Computed values

DD-r²SCAN predicts that a carbon divacancy (V_{C}–V_{C}) in 4H-silicon carbide (hk configuration on C sites, total magnetic moment 1 μ_B for q = +3 and 0 μ_B for q = +2) (remark: the pair isn't bound at some charges; one vibration describes it poorly; such barriers missed their lab check, and real ones can be far lower) has a classical capture barrier from the configuration-coordinate curves (hole capture at charge +2) of 0.00 eV and a Marcus capture barrier (hole capture at charge +2) of 0.00 eV.

DD-r²SCAN predicts that a vacancy of N in wurtzite AlN [P63mc] (net spin 0 μB at charge -1 and 1 μB at charge -2) (remark: the spin is unsure; a lower electronic state was found; the carrier changes its orbital on the way; a real capture probably passes through an excited state; from an extrapolated curve; such barriers missed their lab check, and real ones can be far lower) has a classical capture barrier from the configuration-coordinate curves (electron capture at charge -1) of 0.05 eV.

HISS predicts that Ge on Ga's site next to interstitial H in wurtzite GaN [P63mc] (net spin 0 μB at charge +2 and 1 μB at charge +1, in a metastable form at charge +2) (remark: one charge is never the lowest (negative U); the pair isn't bound at some charges; such barriers missed their lab check, and real ones can be far lower) has a classical capture barrier from the configuration-coordinate curves (hole capture at charge +1) of 0.81 eV.

r²SCAN predicts that Sr on Hf's site in monoclinic HfO2 [P21/c] (net spin 1 μB at charge +1 and 0 μB at charge 0, in a metastable form at charge 0) (remark: the host also self-traps holes; from an extrapolated curve; such barriers missed their lab check, and real ones can be far lower) has a classical capture barrier from the configuration-coordinate curves (hole capture at charge 0) of 0.16 eV and a Marcus capture barrier (hole capture at charge 0) of 0.22 eV.